Simulation summary

a pair of neutral Mg and La atoms in vacuum (different orbitals for different spins, lowest state found) was studied in scalar-relativistic Hartree-Fock (remark: unlike r2SCAN's), where its net number of unpaired spins (0.45 Å apart) equals 3, its net number of unpaired spins (0.5 Å apart) equals 3, its net number of unpaired spins (1.3 Å apart) equals 5, its net number of unpaired spins (1.8 Å apart) equals 3 and its net number of unpaired spins (2 Å apart) equals 3.

Within scalar-relativistic CCSD(T), a pair of neutral Xe and Os atoms in vacuum (different orbitals for different spins, lowest state found) (remark: unlike r2SCAN's) is found to have a net number of unpaired spins (1.2 Å apart) of 0.00.

Within scalar-relativistic r²SCAN, a pair of neutral Ge and Pb atoms in vacuum (different orbitals for different spins, lowest state found) (remark: spin-contaminated, so the true ground state's may differ) is found to have a net number of unpaired spins (0.4 Å apart) of 0.00 and a net number of unpaired spins (0.45 Å apart) of 0.00.

a pair of neutral Ru and Sn atoms in vacuum (different orbitals for different spins, lowest state found) was studied in scalar-relativistic r²SCAN, where its net number of unpaired spins (0.35 Å apart) equals 2, its net number of unpaired spins (0.45 Å apart) equals 4, its net number of unpaired spins (0.5 Å apart) equals 6, its net number of unpaired spins (0.6 Å apart) equals 2, its net number of unpaired spins (0.7 Å apart) equals 0.00 and its net number of unpaired spins (0.8 Å apart) equals 0.00.

an isolated pair of neutral Sc and Bi atoms (lowest electronic state found, spin-unrestricted) was studied in scalar-relativistic LDA (remark: unlike r2SCAN's), where its net number of unpaired spins (1.5 Å apart) equals 0.00 and its net number of unpaired spins (1.6 Å apart) equals 0.00.

a pair of neutral C and S atoms in vacuum (different orbitals for different spins, lowest state found) was studied in scalar-relativistic LDA (remark: unlike r2SCAN's), where its net number of unpaired spins (0.1 Å apart) equals 2.

Within scalar-relativistic CCSD(T), a pair of neutral B and V atoms in vacuum (different orbitals for different spins, lowest state found) (remark: unlike r2SCAN's) is found to have a net number of unpaired spins (0.125 Å apart) of 2, a net number of unpaired spins (0.15 Å apart) of 2, a net number of unpaired spins (0.2 Å apart) of 2, a net number of unpaired spins (0.25 Å apart) of 2, a net number of unpaired spins (0.3 Å apart) of 2 and a net number of unpaired spins (0.35 Å apart) of 2.

a pair of neutral Al and W atoms in vacuum (different orbitals for different spins, lowest state found) was studied in scalar-relativistic MP2 (remark: unlike r2SCAN's), where its net number of unpaired spins (0.6 Å apart) equals 3, its net number of unpaired spins (0.7 Å apart) equals 3, its net number of unpaired spins (0.8 Å apart) equals 3, its net number of unpaired spins (1.1 Å apart) equals 1 and its net number of unpaired spins (1.8 Å apart) equals 5.

a pair of neutral Ne and Cu atoms in vacuum (different orbitals for different spins, lowest state found) was studied in scalar-relativistic r²SCAN, where its net number of unpaired spins (1 Å apart) equals 1, its net number of unpaired spins (1.1 Å apart) equals 1, its net number of unpaired spins (1.2 Å apart) equals 1, its net number of unpaired spins (1.3 Å apart) equals 1, its net number of unpaired spins (1.4 Å apart) equals 1 and its net number of unpaired spins (1.5 Å apart) equals 1.

Within scalar-relativistic r²SCAN, an isolated pair of neutral He and B atoms (lowest electronic state found, spin-unrestricted) is found to have a net number of unpaired spins (0.05 Å apart) of 3, a net number of unpaired spins (0.07 Å apart) of 3, a net number of unpaired spins (0.1 Å apart) of 3, a net number of unpaired spins (0.125 Å apart) of 1, a net number of unpaired spins (0.15 Å apart) of 1 and a net number of unpaired spins (0.2 Å apart) of 1.

Within scalar-relativistic r²SCAN, a pair of neutral C and Ge atoms in vacuum (different orbitals for different spins, lowest state found) is found to have a net number of unpaired spins (0.9 Å apart) of 0.00, a net number of unpaired spins (1 Å apart) of 0.00, a net number of unpaired spins (1.1 Å apart) of 0.00, a net number of unpaired spins (1.2 Å apart) of 0.00, a net number of unpaired spins (1.3 Å apart) of 0.00 and a net number of unpaired spins (1.4 Å apart) of 0.00.

Within scalar-relativistic CCSD(T), an isolated pair of neutral F and Mo atoms (lowest electronic state found, spin-unrestricted) (remark: unlike r2SCAN's) is found to have a net number of unpaired spins (1.4 Å apart) of 3.

a pair of neutral Ge and La atoms in vacuum (different orbitals for different spins, lowest state found) was studied in scalar-relativistic Hartree-Fock (remark: unlike r2SCAN's), where its net number of unpaired spins (2.4 Å apart) equals 3.

a pair of neutral Sn and Tl atoms in vacuum (different orbitals for different spins, lowest state found) was studied in scalar-relativistic ωB97M-V (remark: unlike r2SCAN's), where its net number of unpaired spins (0.6 Å apart) equals 3.

a pair of neutral Li and N atoms in vacuum (different orbitals for different spins, lowest state found) was studied in scalar-relativistic CCSD(T) (remark: unlike r2SCAN's), where its net number of unpaired spins (1.1 Å apart) equals 0.00.

Within scalar-relativistic CCSD(T), a pair of neutral Se and Mo atoms in vacuum (different orbitals for different spins, lowest state found) (remark: unlike r2SCAN's) is found to have a net number of unpaired spins (1.4 Å apart) of 2, a net number of unpaired spins (1.5 Å apart) of 2, a net number of unpaired spins (1.6 Å apart) of 2 and a net number of unpaired spins (1.8 Å apart) of 2.